According to r²SCAN+U, BaVO3 (C2221) has a volume per atom of 13 Å^3/atom.
At the r²SCAN+rVV10 level, monoclinic C<sub>10</sub>H<sub>2</sub>F<sub>6</sub> (No. 14) shows a volume per atom of 11 Å^3/atom.